DFT results

We ran LAK on r2SCAN geometries on a Zn atom (neighbours O at 1.94, 1.95, 1.97 and 2.03 Å; H at 1.85 Å; nearest metal Zn at 2.70 Å; 1.85 Å from the defect) at interstitial H (charge 0; as H on metal; nearest metals Zn at 1.7 Å, Zn at 1.9 Å, In at 2.1 Å, In at 2.7 Å and Zn at 3.1 Å) in amorphous In-Zn mixed oxide with a molar In-to-Zn ratio of 1:3 (remark: a learned potential made the glass; the structure isn't a minimum in HSE06; the isotropic part lacks core polarization; this form is never the stable one in HSE06) and found that its Fermi contact term a_iso for ⁶⁷Zn is -36.0 MHz, its smallest-magnitude principal value of the ⁶⁷Zn hyperfine tensor is -24.2 MHz, its intermediate-magnitude ⁶⁷Zn A-tensor principal component is -38.7 MHz and its principal value of A(⁶⁷Zn) with the largest magnitude is -45.0 MHz.

We ran LAK on r2SCAN geometries on the metal with the most spin at an O vacancy holding two H (charge +1; with a neutral H atom or a hole on O) in glassy InGaZnO4 (remark: not checked against measurements; a learned potential made the glass; the isotropic part lacks core polarization; such forms are almost never the stable ones; some sites aren't minima in HSE06; most sites ionize in HSE06) and found that its isotropic ⁶⁷Zn hyperfine coupling (mean over 5 sites where that is Zn) is -63.0 MHz, its isotropic ⁶⁷Zn hyperfine coupling (lowest of 5 sites where that is Zn) is -88.0 MHz, its isotropic ⁶⁷Zn hyperfine coupling (highest of 5 sites where that is Zn) is -50.0 MHz and its scatter (1σ) of the isotropic ⁶⁷Zn hyperfine coupling (over 5 sites where that is Zn) is 15 MHz.

When a Zn atom (neighbours O at 1.94, 1.97, 2.01 and 2.07 Å; nearest metal Ga at 2.94 Å; 2.45 Å from the defect) at interstitial H (charge 0; as H on metal; nearest metals Zn at 1.7 Å, Zn at 2.4 Å, Ga at 2.6 Å, Zn at 2.9 Å and Ga at 3.0 Å) in amorphous Ga-Zn oxide (Ga:Zn = 1:1) is calculated with r²SCAN (remark: a learned potential made the glass; the isotropic part lacks core polarization; this form is never the stable one in HSE06), the Fermi contact term a_iso for ⁶⁷Zn is -8.4 MHz, the smallest-magnitude principal value of the ⁶⁷Zn hyperfine tensor is -6.4 MHz, the intermediate-magnitude ⁶⁷Zn A-tensor principal component is -8.3 MHz and the principal value of A(⁶⁷Zn) with the largest magnitude is -10.4 MHz.

When a Zn atom (neighbours O at 1.94, 1.96, 1.99 and 2.03 Å; H at 1.81 Å; nearest metal Zn at 2.84 Å; 1.81 Å from the defect) at interstitial H (charge 0; as H on metal; nearest metals Zn at 1.8 Å, Zn at 2.4 Å, Ga at 2.7 Å, Ga at 2.8 Å and In at 3.3 Å) in amorphous In-Ga-Zn-O (In:Ga:Zn = 1:3:6) is calculated with HSE06 on r2SCAN geometries (remark: a learned potential made the glass; the structure isn't a minimum in HSE06; the isotropic part lacks core polarization; this form is never the stable one in HSE06), the Fermi contact term a_iso for ⁶⁷Zn is -45.3 MHz, the smallest-magnitude principal value of the ⁶⁷Zn hyperfine tensor is -32.4 MHz, the intermediate-magnitude ⁶⁷Zn A-tensor principal component is -43.6 MHz and the principal value of A(⁶⁷Zn) with the largest magnitude is -59.9 MHz.